| crystal | symmetry | case | method | remark | result |
|---|---|---|---|---|---|
| Cr9Ta4 | #166 | - | OFR2 | - | electronic density of states near the Fermi level (within about 0.4 eV) 0.883 states/eV per atom |
| Sn2CuAu8 | #71 | - | HSE06 | - | electronic density of states near the Fermi level (within about 0.4 eV) 0.253 states/eV per atom |
| UFe8Al4 | C2/m | neutral Al-on-Fe antisite (site 1 of 2), 26-atom cell | GGA-PBEsol | doubtful | electronic density of states near the Fermi level (within about 0.4 eV) 1.051 states/eV per atom; electron spin polarization in an energy window around EF -22.53 %; net magnetic moment of the simulation cell (spin only) 19.59 μ_B; largest local magnetic moment (spin contribution) 1.849 μ_B |
| CaPd4P2 | P42/mnm | Sc substituting for Ca, 1 in 4 | r²SCAN | - | electronic density of states near the Fermi level (within about 0.4 eV) 0.509 states/eV per atom |
| ScIrAu2 | P4/mmm | neutral Ir-on-Au antisite, 32-atom cell | LDA | - | electronic density of states near the Fermi level (within about 0.4 eV) 0.297 states/eV per atom |
| calcium iridate | #182 | - | r²SCAN+rVV10 | - | electronic density of states near the Fermi level (within about 0.4 eV) 0.454 states/eV per atom |
| LuAgSn | P-62m | Au substituting for Ag, 16.7% Au | GGA-PBEsol | - | electronic density of states near the Fermi level (within about 0.4 eV) 0.193 states/eV per atom |
| ordered Zr0.25Ti0.75V2 | #156 | Cr replacing vanadium (site 1 of 4), 1 in every 24 substituted | r²SCAN+rVV10 | - | electronic density of states near the Fermi level (within about 0.4 eV) 1.710 states/eV per atom |
| A15 V3Pd | Pm-3n | - | optB88-vdW | - | electronic density of states near the Fermi level (within about 0.4 eV) 1.385 states/eV per atom |
| PtPd4MgGe | P4/mmm | - | v2-sregTM | - | electronic density of states near the Fermi level (within about 0.4 eV) 0.693 states/eV per atom |
| post-perovskite RhCaO3 | - | - | r²SCAN | - | electronic density of states near the Fermi level (within about 0.4 eV) 0.294 states/eV per atom; electron spin polarization in an energy window around EF -71.00 %; largest local magnetic moment (spin contribution) 0.583 μ_B |
| Fe2LaSi | #160 | neutral missing Fe atom (site 2 of 2), 32-atom supercell | GGA-PBEsol | - | electronic density of states near the Fermi level (within about 0.4 eV) 0.933 states/eV per atom; electron spin polarization in an energy window around EF 3.62 %; largest local magnetic moment (spin contribution) 1.527 μ_B |